First-principles data

Calculations on the (001) surface plane of ditungsten boride (I4/mcm) with RPBE yield an adsorption energy of CO by RPBE of -2.143 eV.